First-principles data

When VMoO6H (P1, #1) is calculated with r2SCAN meta-GGA, the magnetic moment is 0.00 μB per atom. We ran r2SCAN meta-GGA on Ta2Te3 (C2/m) and found that its root-mean-square Fermi velocity is 2.61 10⁵ m/s and its difference between the highest and the lowest plasma frequency in r2SCAN is 0.69 eV. When zirconium titanium telluride (ZrTiTe2) (P-6m2, #187) is calculated with r2SCAN+rVV10, the density is 7.27 g/cm³, the energy above competing phases is 46 meV/atom, the cohesive energy is 4.88 eV/atom and the states at Fermi level is 0.17 per eV per atom. We ran r2SCAN meta-GGA on Hf3Zr3ReBi2 (Ama2) and found that its volume is 22.6 Å³ per atom.